Calculated properties

adsorbate-free Co(0001), Cl atom (bonded to 3 Co of the surface) of reacted MoCl5 (split into Cl4Mo (on Co) and Cl (on Co)), coverage 1.19 per nm²
functional: RPBE ΔSCF on r2SCAN+rVV10 geometries
remark: not checked against measurements; other products may be lower
ΔBE(Cl 2p3/2) vs. Cl bonded to H in HCl(g) (adsorbate-free surface work function Φ added): -4.06 eV

the reaction BHN(CH3)2* → N(CH3)2* + BH* on Mo(110)
functional: harmonic transition-state theory on optB88-vdW//rev-vdW-DF2
remark: the same calculation in rev-vdW-DF2 missed its lab check on barriers
log10 k_f(200 °C) in s⁻¹: -0.6
log10 k_f(300 °C) in s⁻¹: 1.8
log10 k_f(400 °C) in s⁻¹: 3.5
base-10 logarithm of the per-site reverse rate constant in s⁻¹ at 300 °C and unit coverages: 4.9

amorphous Si3N4 with 4.3×10¹⁴ cm⁻² NH2 and 4.3×10¹⁴ cm⁻² NH, reaction Ru(tmm)(CO)3 → Ru(tmm)(CO)2* + CO (Ru(tmm)(CO)3 = tricarbonyl(trimethylenemethane)ruthenium) at a full inhibitor layer of butylamine (bound by BuNH2 → C4H11N*; 1.7 per nm²), 1.16 nm² cell, gas at 10 Pa
functional: transition-state theory on optB88-vdW//r2SCAN+rVV10
remark: not checked against measurements; an unconfirmed saddle; its edge-sharing tetrahedra may be unusually reactive; one patch of a glass that a learned potential made; the reference layer relaxed to a lower form; the slab has a lower form; with estimated vibrations
log10 of the surface reaction rate constant relative to the adsorbed state, k in s⁻¹, T = 250 °C: -3.9

vacancy of O at the head-to-tail 90° domain wall on (011) in polar orthorhombic (Pca21) HfO2, a twin that exchanges b and c, by the operation (a,c,b), charge 0, defect at (0.25, 0.75, 0.75) of the non-polar parent's cell, 3-fold O site, one defect per 74 Å² of wall
functional: r2SCAN+rVV10
remark: not checked against measurements; the wall slides freely from some places
E_b to the domain wall (positive if attractive): 0.271 eV

intermediate in the aqueous oxidation of the Si-Si bond of Si(OH)3-SiH3 (a cluster model of silicon) by HO2⁻, 4 further explicit waters, etchant at 1 mol/L, multistep oxidation; at this point: adduct
functional: B3LYP-D4/C-PCM
internuclear distance of the scissile Si–Si bond to the leaving group: 2.380 Å

HCOOH* dissociation to CHOH* and O* on the Ru(0001) surface with 1.9 preadsorbed EtCp ligands per nm², 1.59 nm² cell
functional: optB88-vdW//rev-vdW-DF2
remark: the same calculation in rev-vdW-DF2 missed its lab check on clean surfaces' barriers
activation energy from the adsorbed reactant: 0.77 eV

polar orthorhombic Hf0.5Zr0.5O2 (space group 29) with cation-site Ga at 6.25% and compensating O vacancies on 1.56% of the O sublattice, (111) film at 0% biaxial strain, one quasi-random Hf15Zr15Ga2O63 cell
functional: r2SCAN+rVV10
remark: not checked against measurements
theoretical energy band gap (counting any defect levels): 4.0 eV

B at the coincidence interface of Ru(0001) with bcc Ta(110), most stable interstitial site, one solute atom per 0.76 nm², matched at 6:5 surface cells, rotated by 19.5°, Ta strained by 0.2% and -1.8%
functional: r2SCAN
remark: not checked against measurements; an idealized interface, with no sites tried inside the Ta
impurity segregation energy, bulk Ru interstitial site as zero (negative = exothermic segregation): -1.15 eV

adsorbate-free Si(001)-(2x1), band of the scissor of BH2 bonded to two Ge (one mode per cell) at the reacting site after the step BH3(g) → BH2* + H* (at the two atoms of one dimer (bare Ge and bare Ge)), 2.4 nm² cell
functional: rev-vdW-DF2
remark: not checked against measurements; the product may have lower forms
IR intensity per cell with the field normal to the surface: 11 km/mol

Cu (space group Fm-3m), under a constant hydrostatic pressure of 4 GPa, in shear on (111) along [11-2], other stresses relaxed, stress and strain counted from the hydrostatic state
functional: RPBE
true shear stress τ at γ = 1.4%: 0.45 GPa
true shear stress τ at γ = 3.5%: 1.02 GPa
true shear stress τ at γ = 7%: 1.71 GPa
true shear stress τ at γ = 10.5%: 2.07 GPa
true shear stress τ at γ = 12.2%: 2.14 GPa
true shear stress τ at γ = 14%: 2.15 GPa

dehydrated a-SiO2 (strained, exposed Si sites, 1.4 free OH nm⁻²), surface Si atom (bonded to 3 O, and to O of the adsorbate; 1.5 Å below the adsorbate-free surface's top heavy atom) beside reacted tBuCOOH (split into C5H9O2 (on Si) and H (on O)), coverage 0.69 per nm²
functional: HSE06 ΔSCF on r2SCAN+rVV10 geometries
remark: its lab check passed, but had no case like this; one small patch, and a learned potential made the glass; the surface is metastable, as it has a lower form; other products may be lower
Si 2p3/2 core-electron binding energy (CEBE) from the adsorbate-free substrate's vacuum level on a scale anchored to one measured line: 109.17 eV
E_B(Si 2p3/2) − E_B(substrate Si 2p3/2): 0.32 eV

one tin atom on a suspended hexagonal BN single layer with one nitrogen monovacancy, where it lands from below
functional: r2SCAN+rVV10
remark: this method missed its lab check
z coordinate relative to the sheet's mid-plane: -2.01 Å

single antimony solute atom on a substitutional site 2.2 Å below the (111) surface of iridium
functional: r2SCAN+rVV10 on rescaled rev-vdW-DF2 geometries
remark: the same calculation in rev-vdW-DF2 missed its lab check on pure metals
energy change on replacing one iridium atom with antimony drawn from gaseous SbH3 less 3/2 H2, the removed atom going to solid iridium: -0.42 eV
solute segregation energy (zero at the corresponding site 4.4 Å deep, negative where this site is more stable): -0.26 eV

the aqueous reaction H2O + GeH(GeH3)(SiH3)2 → GeH4 + GeH(OH)(SiH3)2, undissociated molecules at 1 mol/L in pure water, no explicit solvent
functional: LC-ωPBE-D3(BJ)/SMD//B3LYP-D4
remark: checked against only a few measurements
ΔG at 25 °C: 26.3 kJ/mol

wurtzite AlN with Gd on 8.33% of the cation sites, (0001) film at 0% biaxial strain, one quasi-random Al44Gd4N48 cell, uniform polarization reversal through the layered hexagonal structure
functional: HSE06 on r2SCAN+rVV10 geometries
remark: not checked against measurements
activation barrier for ferroelectric switching: 420.5 meV per formula unit

the aqueous reaction HF + Y(OH)2(OSi(OH)3)(H2O) → Si(OH)4 + YF(OH)2(H2O), undissociated molecules at 1 mol/L in pure water, no explicit solvent
functional: LC-ωPBE-D3(BJ)/SMD//B3LYP-D4
remark: checked against only a few measurements; the continuum hydrates HF too weakly
ΔG at 25 °C: -48.2 kJ/mol